First-principles data

* Mo [Im-3m, #229], brittle cleavage along a (100) sheet of Ge solutes occupying Mo lattice sites, 2.52 Ge per nm² or 1 per 4 primitive cells of the plane, neutral cell, cut between atomic planes 1.58 Å apart: r2SCAN+rVV10 on r2SCAN geometries (remark: not checked against measurements; r2SCAN probably overstates the clean faces' magnetism) change in rigid work of separation per Ge atom relative to the pure crystal -2.26 eV, rigid-block cohesive strength estimated at the separation of maximum traction in r2SCAN 40.8 GPa, estimated change in peak cohesive stress (σ_max − σ_max,pure)/σ_max,pure at the r2SCAN peak-traction opening -8.6 %